1. diffusion of S through the fcc Cu lattice: DFT-r2SCAN (remark: this method missed its lab check) Em of the substitutional S–Cu vacancy pair 0.74 eV